First-principles data

rigid-ion Morse (force field) run on ordered Ba₀.₅Sr₀.₂₅Ca₀.₂₅O in P4/mmm, No. 123 (remark: doubtful: the cell and its end members may not have kept one structure) finished: formation energy referenced to the Pm-3m phases of Sr₃CaO₄ and Ba₃CaO₄ = 24.95 meV atom⁻¹